Simulation summary

| Crystal | Space group | Functional | Volume per atom [Å^3/atom] |
|---|---|---|---|
| Y2PF2 | R-3m, no. 166 | r²SCAN+rVV10 | 17.8 |